Simulation summary

compound	space group	method	result
ZrW3Al2C2	P3m1, trigonal	r2SCAN meta-GGA	ΔEf -0.21 eV per atom
tin arsenide (SnAs)	I4mm, tetragonal	DFT (PBEsol)	mass density 6.640 g/cm³; ⟨dNN⟩ 2.704 Å; unit-cell edge length a 3.955 Å; length of lattice vector c 6.193 Å; mean As-site bond distance (CN = 5) 2.800 Å
Ga2BP3	P3m1, trigonal	DFT (PBE)	ΔEf -0.17 eV per atom
AuGa	P213	DFT-LDA	density of states within about 0.2 eV of the Fermi energy 0.304 states/eV per atom